Calculated properties

Calculations on InVP2I2 (Pm, monoclinic) with GW (G0W0@PBEsol) yield a theoretical electronic band gap of 0.35 eV.
As measured, KCl (Fm-3m) has a band gap of 8.68 eV (from Wannier series limit, n=1 and 2 lines, optical exciton series). With PBE0, we obtain for rock-salt potassium chloride (Fm-3m, cubic) a theoretical minimum direct band gap of 7.087 eV.